## Ag2SnPbBr6 in Cm
DFT-LDA results
remark: doubtful: it includes the strain energy of another functional's geometry
mixing energy relative to AgSnBr3 and AgPbBr3 in the P1 structure: 1.083 meV atom⁻¹